At the r²SCAN level, 10H-SiC (P3m1) (at 10 GPa) shows a change in volume of -3.985 %.

At the PBE level, Sm4Ni9Ge2Si3 (No. 166) shows a lattice constant a of 5.292 Å and a lattice constant c of 34.09 Å.

According to PBE, CdHgZnSe3 (Imm2) (-1.5% uniaxial strain along [100]) has a volume of 28.0 Å³/atom.

According to optB88-vdW, MoReS4 (R3m) has a formation energy of -0.76 eV/atom.

According to WC, CdMnO2 (C2/m) has a magnetic moment of 0.00 μB/atom.

According to PBE, CaF2 (Fm-3m) has an energy relative to the Pnma structure of -52.70 meV/atom.

According to SCAN, Rb4SnO4 (No. 2) (+3% uniaxial strain parallel to [100]) has a hole mass (harmonic mean over directions) of 3.323 m_e.

At the PBE level, Si2N2O (Cmc21) (+1% uniaxial strain along [010]) (remark: without LO-TO splitting) shows a highest zone-center phonon of 1043 cm-1.

At the PBE level, Mn4Co4CN (P4/mmm) shows a magnetic moment of 1.43 μB/atom.

According to r²SCAN, Ba2RuSnO6 (P4/mmm) has a density of 7.213 g/cm³, a mean distance to the nearest neighbour of 2.196 Å, a lattice constant a of 5.784 Å, a lattice constant c of 4.063 Å and a mean distance from the Ru site to its 6 nearest neighbours of 2.024 Å.

According to SCAN, TiPdGe2 (No. 31) (remark: doubtful: it includes the strain energy of another functional's geometry) has a formation energy of -0.45 eV/atom.

According to MACE-MPA-0+D3(BJ) (machine-learned potential), MgCd3Se4 (No. 38) (+3% uniaxial strain parallel to [100]) has a volume of 28.3 Å³/atom.

According to PBEsol, Pb2ZrTiO6 (No. 87) has a theoretical band gap of 2.09 eV.

According to PET-OMat-S (machine-learned potential), Y4MnFe3Si4 (No. 115) has a volume of 17.9 Å³/atom.

At the LDA level, CdSnS3 (No. 160) (uniaxial strain ∥ [1-100]: +3%, transverse dimensions constant) shows a density of states within about 0.2 eV of the Fermi level of 0.229 states/eV per atom, an energy relative to the unstrained cell of 5.279 meV/atom and a uniaxial stress, positive in tension of 2.770 GPa.

According to rVV10, Mn2SSe (P4mm) (+1% biaxial strain in the (001) plane) has a strain normal to the (001) plane of -1.052 %.

At the PBE level, Sn2HfGeN4 (No. 8) ([100]–[010] shear strain: +3.6%) shows a mean distance to the nearest neighbour of 1.998 Å, a shortest distance from Sn to its first shell of neighbours of 2.232 Å and a longest distance from Sn to its first shell of neighbours of 2.306 Å.

According to RPBE, fcc Al has a density of states within about 0.2 eV of the Fermi level of 0.392 states/eV per atom, a mean Fermi velocity of 14.95 10⁵ m/s, a shear modulus (Hill average) of 31.28 GPa, a Young's modulus (Hill average) of 82.57 GPa, an elastic constant C11 of 111.7 GPa and an elastic constant C12 of 58.78 GPa. As measured, Al (Fm-3m) has a shear modulus of 27.2 GPa (A1 (fcc), polycrystal), a Young's modulus of 71 GPa (350 K), a C11 of 108.2 GPa (fcc) and a C12 of 60.7 GPa (300 K).

According to r²SCAN, Hf2ZrTiO8 (No. 160) (pressure: 8 GPa) has a hole mass (harmonic mean over directions) of 0.744 m_e.

At the MS2 level, In2GaAlN4 (No. 156) (biaxially strained by +1% in the (0001) plane, cell otherwise fixed) shows a hole mass (harmonic mean over directions) of 0.266 m_e.

At the PBEsol level, AgInSTe (R3m) shows a formation energy of -0.23 eV/atom.

At the LDA level, Al2PAs (P3m1) shows a volume of 21.1 Å³/atom.

At the r²SCAN level, Sr2HfSnO6 (No. 225) (pressure: 2 GPa) shows a hole mass (harmonic mean over directions) of 1.177 m_e.

At the PET-OMAD-S (machine-learned potential) level, TaMoTe4 (No. 187) (remark: doubtful: it includes the strain energy of another functional's geometry) shows a formation energy of -0.29 eV/atom.

At the RPBE level, Ta2Cr3NbC6 (Pmmm) shows a magnetic moment of 0.52 μB/atom.

According to PBEsol, LiSbTe2 (No. 164) has a lattice constant a of 4.265 Å, a lattice constant c of 6.969 Å, a density of 5.807 g/cm³, a mean distance to the nearest neighbour of 2.992 Å, a shortest distance from Sb to its first shell of neighbours of 3.068 Å and a longest distance from Sb to its first shell of neighbours of 3.068 Å.

According to GFN1-xTB (tight binding), Mo3ReS8 (No. 187) (+2% uniaxial strain parallel to [11-20]) has a volume of 17.9 Å³/atom.

According to PET-MAD-S 1.6 (machine-learned potential), W4MoN5 (No. 8) has a shear modulus (Hill average) of 127.9 GPa, a Young's modulus (Hill average) of 340.3 GPa, a Poisson's ratio (Hill average) of 0.330, a longitudinal speed of sound in a polycrystal of 5.835 km/s, a transverse speed of sound in a polycrystal of 2.940 km/s and an elastic Debye temperature of 453.9 K.

At the r²SCAN level, Na2Zn2O3 (No. 14) (biaxial ε_∥ = -1.2%, (100) plane) shows a theoretical band gap of 1.61 eV.

According to PBEsol, In2Ga8As5Sb5 (No. 8) has a volume of 26.7 Å³/atom.

According to PBEsol, H2ZnSO5 (No. 2) (biaxial ε_∥ = -2.4%, (100) plane) has a hole mass (harmonic mean over directions) of 2.066 m_e, an energy relative to the unstrained cell of 5.723 meV/atom and a mean in-plane stress, positive in tension of -3.537 GPa.

At the LDA level, Cu2NiTi3S8 (No. 166) (biaxial ε_∥ = -0.8%, (0001) plane) shows a density of states within about 0.4 eV of the Fermi level of 0.481 states/eV per atom and a largest spin moment on one atom of 0.000 μB.